Simulation summary

Compound  Symmetry  Functional  ρ_calc [g/cc]  Energy of cohesion [eV per atom]
GaBO3  P6322  r²SCAN  4.90  5.77